Within r²SCAN, magnesium metasilicate ilmenite (ε_biax = +3% in the (11-20) plane) is found to have a calculated band gap of 6.48 eV. In the lab, unstrained MgSiO3 (enstatite, Pbca) shows a band gap of 8.8 eV (300 K, normal-incidence specular reflectance).
Ca2MoO5 (I4mm) was studied in HSE, where its calculated band gap equals 4.79 eV.
rhombohedral GaBSb2 (R3m) was studied in DFT-LDA, where its density of states within about 0.2 eV of the Fermi level equals 0.061 states/eV per atom.
VMo2S4Te2 (P3m1) (on the lattice of WMo2S4Te2) was studied in r2SCAN+D3(BJ), where its density of states within about 0.2 eV of the Fermi level equals 0.202 states/eV per atom, its spin polarisation near the Fermi level equals -7.58 % and its largest spin moment on one atom equals 1.157 μB.
cubic TiCo5 (F-43m) (ε_biax = +0.75% in the (001) plane) was studied in GGA-PBEsol, where its density of states within about 0.2 eV of the Fermi level equals 1.251 states/eV per atom, its spin polarisation near the Fermi level equals -67.01 %, its largest spin moment on one atom equals 1.662 μB, its magnetocrystalline anisotropy (positive for an easy axis) equals -0.015 meV/atom, its magnetocrystalline anisotropy per volume (positive for an easy axis) equals -0.217 MJ/m³ and its orbital moment of the most magnetic element equals 0.065 μB.
SnGeSeTe (Pm) (-3% biaxial strain in the (001) plane) was studied in rev-vdW-DF2, where its energy relative to the unstrained cell equals 10.50 meV/atom and its mean in-plane stress, positive in tension equals -1.859 GPa.
Within GGA-PBEsol, Ti4CrPt3 (P4/mmm) is found to have a formation energy of -0.69 eV per atom.
orthorhombic TiRuCoCu (Pmmm) was studied in BLYP, where its magnetic moment equals 0.32 μB per atom.